formula; system; theory; remark; result
bare Ru(0001) slab; "HfCl4 adsorbed on a full inhibitor layer of acetone (bound by acetone → C3H5O* + ½ H2; 4.4 per nm²), 1.57 nm² cell"; optB88-vdW//r2SCAN+rVV10; "not checked against measurements; it binds more strongly between the inhibitors; the inhibitors move aside, over an unknown barrier"; molecular E_ads, negative for exothermic adsorption -0.81 eV
amorphous SiO2 surface with an OH density of 4.1 nm⁻²; "reaction O-[C4H12NSi]* + Mo(NMe2)4 → O-Mo(NMe2)3* + [C4H12NSi]NMe2 (Mo(NMe2)4 = tetrakis(dimethylamido)molybdenum) at a full inhibitor layer of bis(dimethylamino)dimethylsilane (bound by SiMe2(NMe2)2 + H* → SiC4H12N* + C2H7N; 2.1 per nm²), 1.45 nm² cell"; HSE06-D3(BJ)//r2SCAN+rVV10; "not checked against measurements; its electronic state is in doubt; one patch of a glass that a learned potential made; the slab has a lower form"; reaction energy with the products still adsorbed, referenced to the separated reactants 1.13 eV
amorphous HfO2 surface with an OH density of 6.7 nm⁻²; "methoxo(methyl)bis(methylcyclopentadienyl)hafnium adsorbed on a full inhibitor layer of ethanol (bound by EtOH + OH* → C2H5O* + H2O; 5.9 per nm²), less one molecule per cell,, 1.19 nm² cell"; transition-state theory on HSE06-D3(BJ)//r2SCAN+rVV10; "not checked against measurements; one patch of a glass that a learned potential made; with estimated vibrations"; "activation energy for molecular desorption from the Arrhenius equation at 250 °C 0.92 eV; decadic logarithm of the molecular desorption rate constant in s⁻¹ at 150 °C 7.8; decadic logarithm of the molecular desorption rate constant in s⁻¹ at 250 °C 9.9; decadic logarithm of the molecular desorption rate constant in s⁻¹ at 350 °C 11.3"
(110) face of tungsten with a half monolayer of atomic oxygen adsorbed in threefold hollow positions (2×1 periodicity); "reaction [C4H9S]* + MoCl5 → Cl* + [C4H9S]MoCl4 at a full inhibitor layer of butanethiol (bound by BuSH → C4H9S* + ½ H2; 5.3 per nm²), 1.70 nm² cell, gas at 10 Pa"; transition-state theory on rev-vdW-DF2//r2SCAN+rVV10; "not checked against measurements; a higher saddle may lie on the way; an inhibitor lifts off the surface, over an unknown barrier; each molecule is taken to wait as the bound ion; from a constrained structure, not a true saddle; with estimated vibrations"; "log10 of the rate constant of the reverse reaction in s⁻¹ at 400 °C -0.3; decadic logarithm of the reaction probability per incident molecule at 400 °C -10.1"
bare Cu(111) slab; "reaction Ru(EtCp)2 → C14H17Ru* + H* (by C-H scission; Ru(EtCp)2 = bis(ethylcyclopentadienyl)ruthenium) at a full inhibitor layer of 1-hexene (bound by BuCHCH2 → C6H11* + ½ H2; 2.7 per nm²), 1.48 nm² cell"; optB88-vdW//r2SCAN+rVV10; "not checked against measurements; an unconfirmed saddle"; "apparent barrier (transition state vs. separated reactants) 0.67 eV; energy barrier with respect to the adsorbed state 1.77 eV; change in transition-state energy due to the inhibitor (inhibited − uninhibited, most favorable site on each) 0.50 eV"
bare TiN(100); "tricarbonyl(trimethylenemethane)ruthenium adsorbed on a full inhibitor layer of benzaldehyde (bound by benzaldehyde → benzaldehyde*; 2.2 per nm²), 1.78 nm² cell"; transition-state theory on optB88-vdW//r2SCAN+rVV10; "not checked against measurements; with estimated vibrations"; decadic logarithm of the molecular desorption rate constant in s⁻¹ at 150 °C 12.5